We ran rev-vdW-DF2 on CdSiAsCl in P3m1 (at 6 GPa) and found that its a-axis length is 3.965 angstrom, its lattice parameter c is 13.29 angstrom, its ρ_calc is 4.604 g cm⁻³, its average nearest-neighbor distance ⟨dNN⟩ is 2.456 angstrom, its distance from chlorine to the closest atom in its first coordination shell is 2.293 angstrom and its maximum first-shell bond length around chlorine is 2.680 angstrom.
We ran DFT-PBEsol on BaSrHf₂O₆ in P4/mmm and found that its a-axis length is 4.125 angstrom, its lattice parameter c is 8.249 angstrom, its ρ_calc is 8.020 g cm⁻³ and its average nearest-neighbor distance ⟨dNN⟩ is 2.224 angstrom.